DFT results

Compound	Symmetry	Case	Method	Result	experimental value
c-BN(110) slab	-	3.8 Å film	r²SCAN	computed electronic band gap 1.05 eV	bulk BN (cubic, F-43m): band gap = 6.0 eV (uncertainty 0.5 eV, X-ray emission spectra)
NbO5Ta	Pmm2, #25	Nb_Ta⁰ center (5-fold site), 28-atom cell, from the pure elements	RPBE	defect formation enthalpy ΔH_f 0.61 eV	-